DFT results

crystal, space group, functional, V/N [A^3/atom]
BaGe3S4, Cmmm, PET-OMat-S (machine-learned potential), 24